tetragonal AlZr4Si (I422) was studied in r2SCAN, where its mean atomic volume equals 20 Å3/atom.